Simulation summary

| Crystal | Space group | Case | Theory | Near-Fermi-level density of states (DOS, window half-width ≈ 0.4 eV) [states/eV per atom] |
|---|---|---|---|---|
| full-Heusler ZrRu2Sn | - | Sn-site In, 1 in 8 | HSE06 | 0.123 |
| Ca2Mg3Au2Ga | Cm | neutral Mg-site vacancy (next to 3 Au, 5 Ca and 4 Mg), 48-atom cell | r2SCAN | 0.463 |
| Zr3Ti2TaN6 | C2/m | - | HISS | 0.330 |
| La2RuN3 | Immm | C substituting for N (next to 2 Ru), 1 in 15 | PBEsol | 0.652 |